Calculated properties

crystal, system, method, remark, result
"hydroxylated α-Al2O3(0001), with 15.3 bridging OH per nm²", "C atom (in C4H13AlN; bonded to 3 H and N; one of 2 alike) of the adsorbed product of the step O-H* + AlH3(NEtMe2) → O-AlH2(NEtMe2)* + H2, coverage 0.73 per nm²", r2SCAN+rVV10, the product may have lower forms, shortest C–H bond 1.09 Å; largest bond length d(C–H) 1.10 Å; C-N bond distance 1.47 Å; height z (z = 0 at the top heavy atom of the adsorbate-free surface) 3.0 Å
"hydroxylated bixbyite In2O3(111), with 3.4 bridging OH per nm²", "C atom (in C6H18N3Sn; bonded to 3 H and N; one of 6 alike) of the adsorbed product of the step O-H* + Sn(NMe2)4 → O-Sn(NMe2)3* + HNMe2, coverage 0.56 per nm²", r2SCAN+rVV10, the product may have lower forms, shortest C–H bond 1.09 Å; largest bond length d(C–H) 1.10 Å; C-N bond distance 1.47 Å; height z (z = 0 at the top heavy atom of the adsorbate-free surface) 1.8 Å
"Si(100)-(2×1), with one Cl on each dimer atom", "C atom (in C4H12O4Ti; bonded to 3 H and O; one of 4 alike) of reacted Ti(OMe)4 (turned into C4H12ClO4Ti (with Cl from the slab, on Si)), coverage 0.85 per nm²", r2SCAN+rVV10, other products may be lower, shortest C–H bond 1.09 Å; largest bond length d(C–H) 1.10 Å; C-O bond distance 1.40 Å; height z (z = 0 at the top heavy atom of the adsorbate-free surface) 2.9 Å
"hydroxylated monoclinic ZrO2(-111), with 4.5 bridging OH per nm²", "C atom (bonded to 2 H and 2 C; one of 2 alike) of intact adsorbed BuOH, coverage 0.75 per nm²", r2SCAN+rVV10, a bond of the surface opens, shortest C–H bond 1.09 Å; largest bond length d(C–H) 1.10 Å; C-C bond length (min) 1.52 Å; longest C–C bond length 1.53 Å; height z (z = 0 at the top heavy atom of the adsorbate-free surface) 2.7 Å
Ru(0001) with one fcc-bound H atom per top-layer Ru atom, "C atom (bonded to 3 H and N; one of 2 alike) of intact adsorbed SiH3(NMe2), adsorbed at a surface density of 0.99 × 10¹⁴ per cm²", r2SCAN+rVV10, -, shortest C–H bond 1.09 Å; largest bond length d(C–H) 1.10 Å; C-N bond distance 1.46 Å; height z (z = 0 at the top heavy atom of the adsorbate-free surface) 3.4 Å
clean Pt(111), "C atom (in C2H5; bonded to 3 H and C; one of 2 alike) of the adsorbed product of the step ZnEt* → Zn* + Et* (earlier: ZnEt2 dissociates at its bond to Et), adsorbed at a surface density of 0.94 × 10¹⁴ per cm²", r2SCAN+rVV10, the program warned about the relaxation's electronic state; the product may have lower forms, shortest C–H bond 1.09 Å; largest bond length d(C–H) 1.10 Å; C–C bond length 1.51 Å; height z (z = 0 at the top heavy atom of the adsorbate-free surface) 2.9 Å
clean 4H-SiC (11-20), "C atom (in CH3; bonded to 3 H, and to Si of the surface) of reacted GaMe3 (split into C2H6Ga (on C) and CH3 (on Si)), adsorbed at a surface density of 0.93 × 10¹⁴ per cm²", r2SCAN+rVV10, other products may be lower, shortest C–H bond 1.09 Å; largest bond length d(C–H) 1.10 Å; C(adsorbate)-Si(surface) bond distance 1.87 Å; height z (z = 0 at the top heavy atom of the adsorbate-free surface) 1.7 Å
"hydroxylated wurtzite ZnO(10-10) slab with surface densities of 3.0 terminal OH, 3.0 bridging OH and 3.0 H2O per nm²", "C atom (in C9H24HfN3; bonded to 3 H and N; 1.7 Å above the adsorbate-free surface's top heavy atom; one of 2 alike) of the adsorbed product of the step O-H* + Hf(NEtMe)4 → O-Hf(NEtMe)3* + HNEtMe, adsorbed at a surface density of 0.75 × 10¹⁴ per cm²", r2SCAN+rVV10, the product may have lower forms, shortest C–H bond 1.09 Å; largest bond length d(C–H) 1.10 Å; C-N bond distance 1.45 Å
clean Ta(110), "C atom (in C4H12NSi; bonded to 3 H and Si) of reacted SiMe2(NMe2)2 (split into C4H12NSi (on Ta), C2H5N (on Ta) and H (on Ta)), adsorbed at a surface density of 0.81 × 10¹⁴ per cm²", r2SCAN+rVV10, other products may be lower, shortest C–H bond 1.09 Å; largest bond length d(C–H) 1.10 Å; C-Si bond distance 1.89 Å; height z (z = 0 at the top heavy atom of the adsorbate-free surface) 3.5 Å
clean Co(0001), "C atom (in C2H5N; bonded to 3 H and N) of the adsorbed product of the step NMe2* → MeN=CH2* + H* (earlier: NMe2 is adsorbed alone), adsorbed at a surface density of 1.19 × 10¹⁴ per cm²", r2SCAN+rVV10, the product may have lower forms, shortest C–H bond 1.09 Å; largest bond length d(C–H) 1.10 Å; C-N bond distance 1.46 Å; height z (z = 0 at the top heavy atom of the adsorbate-free surface) 2.8 Å
clean Ir(111), "C atom (bonded to 3 H and O; one of 4 alike) of intact adsorbed Ti(OMe)4, adsorbed at a surface density of 0.98 × 10¹⁴ per cm²", r2SCAN+rVV10, -, shortest C–H bond 1.09 Å; largest bond length d(C–H) 1.10 Å; C-O bond distance 1.41 Å; height z (z = 0 at the top heavy atom of the adsorbate-free surface) 3.9 Å
W(110)-(2×1) with 0.5 ML of O in threefold hollow sites, "C atom (in C2H6N; bonded to 3 H and N; one of 2 alike) of the adsorbed product of the step Hf(NMe2)4 → Hf(NMe2)3* + NMe2*, adsorbed at a surface density of 0.88 × 10¹⁴ per cm²", r2SCAN+rVV10, the product may have lower forms, shortest C–H bond 1.09 Å; largest bond length d(C–H) 1.10 Å; C-N bond distance 1.48 Å; height z (z = 0 at the top heavy atom of the adsorbate-free surface) 1.7 Å
clean (101) face of TiO2 in the anatase structure, "C atom (in C4H12HfN2; bonded to 3 H and N; one of 4 alike) of the adsorbed product of the step Hf(NMe2)3* → Hf(NMe2)2* + NMe2* (earlier: Hf(NMe2)4 dissociates at its bond to NMe2), adsorbed at a surface density of 0.86 × 10¹⁴ per cm²", r2SCAN+rVV10, the product may have lower forms, shortest C–H bond 1.09 Å; largest bond length d(C–H) 1.10 Å; C-N bond distance 1.46 Å; height z (z = 0 at the top heavy atom of the adsorbate-free surface) 1.8 Å